According to PBE0-D3(BJ), gaseous Hf(SiCl3)Cl3 has a μ of 2.26 D, an energy of the highest occupied molecular orbital of -8.06 eV, a computed ΔE_HOMO-LUMO of 5.16 eV, a ZPE correction to the electronic energy of 24.7 kJ/mol, a standard molar entropy S°_m(298 K) of 490 J/(mol K) and a strongest IR band position (harmonic) of 563 1/cm.